Simulation summary

With DFT (r2SCAN), we obtain for cubic ZnCo₄Y (space group No. 216) an yttrium 4d occupation number per atom of 2.8, an EF-referenced center of mass of the occupied Y 4d partial DOS of -2.78 eV, a cobalt 3d occupation number per atom of 7.8, an EF-referenced center of mass of the occupied Co 3d partial DOS of -2.63 eV, a zinc 3d occupation number per atom of 10 and an EF-referenced center of mass of the occupied Zn 3d partial DOS of -7.39 eV.
With DFT (r2SCAN), we obtain for Ba2Mg3ZnSn4 (space group P-4m2) a ⟨q_Bader⟩(Ba) of 1.23 e, a ⟨q_Bader⟩(Mg) of 1.44 e, a ⟨q_Bader⟩(Zn) of -0.04 e and a ⟨q_Bader⟩(Sn) of -1.69 e.
Calculations on orthorhombic Rh₅NiFe₆ (space group No. 71) with DFT (r2SCAN) yield a magnetization M of 2.14 μ_B/atom.
Calculations on NaCa2MnCl8 (space group P2/m) with r2SCAN+U+rVV10 yield a CBM effective mass of 26.00 m₀.